First-principles data

| Formula | Space group | Case | Theory | Energy of formation [eV per atom] | experimental value |
|---|---|---|---|---|---|
| Ca2PdGe2 | C2/m, No. 12 | - | r²SCAN | -0.8 | - |
| ZrSe2S | P21/m, No. 11 | - | r2SCAN+rVV10 | -1.3 | - |
| CaGa2P2 | P63/mmc, No. 194 | - | HSE | -0.8 | - |
| NaBa2RhO6 | Imm2, No. 44 | - | r²SCAN | -1.8 | - |
| BeGaAsTe | Pmn21, No. 31 | - | r²SCAN | -0.4 | - |
| KBaYWO6 | F-43m, No. 216 | - | r²SCAN | -3.0 | - |
| LiRuGe | P-3m1, No. 164 | - | r²SCAN | -0.3 | - |
| ZrCd | P4/nmm, No. 129 | - | r²SCAN | -0.1 | - |
| Th2ScH6 | Immm, No. 71 | - | r2SCAN+rVV10 | -0.6 | - |
| PtHf2O6 | P42/mnm | - | r²SCAN | -2.7 | - |
| TlBSe2S | Cc | - | optB86b-vdW | -0.3 | - |
| Sr2LaMn2O7 | I4mm, No. 107 | - | r²SCAN | -2.9 | - |
| PaPtSi | P-6m2, No. 187 | - | r²SCAN | -1.1 | - |
| Ba2CrMoO6 | I4/mmm, No. 139 | - | r2SCAN+U | -2.7 | - |
| antiperovskite Mg3PN | - | - | r2SCAN+rVV10 | -0.9 | - |
| Cs2In3As | P6/mmm, No. 191 | - | r2SCAN+rVV10 | -0.3 | - |
| Y2Be2SiO7 | P-421m | - | r²SCAN | -3.4 | - |
| Sc4Zr3As3 | P63mc, No. 186 | - | GGA-PBE | -0.8 | - |
| BiI3 (bismuth triiodide) | P63/mcm, No. 193 | - | r2SCAN+rVV10 | -0.5 | BiI3 (R-3): formation enthalpy = -150 kJ/mol (298 K) |
| Rb2CuMnBr6 | P4/mnc, No. 128 | - | r2SCAN+U+rVV10 | -1.3 | - |
| Nb4Rh3B3 | Pm-3m, No. 221 | - | r²SCAN | -0.2 | - |
| Li2CoOSe | Pmma, No. 51 | - | r²SCAN | -1.3 | - |
| Zr8Mo4O16(PO5)(PO4)7 | P1, No. 1 | - | r2SCAN+U | -2.8 | - |
| La2Pt9B6 | R-3m, No. 166 | - | GGA-PBE | -0.5 | - |
| Tl2Zr(BO3)2 | P-3, No. 147 | - | r2SCAN+rVV10 | -2.5 | - |
| CuMg2CrSe4 | Cmmm | - | r2SCAN+rVV10 | -1.0 | - |
| LiLa2RuO6 | P21/c, No. 14 | - | HSE | -2.5 | - |
| Mg2Ni3CoO6 | C2/m, No. 12 | - | r2SCAN+U | -1.8 | - |
| BeReO3 | R-3c, No. 167 | - | r²SCAN | -2.0 | - |
| GaNbBr8 | Cmcm, No. 63 | no spin | r2SCAN+rVV10 | -1.0 | - |
| Cs3Ru4P5 | C2/m | - | r²SCAN | -0.7 | - |
| Rb6V11O28 | Cm, No. 8 | - | r2SCAN+U | -2.4 | - |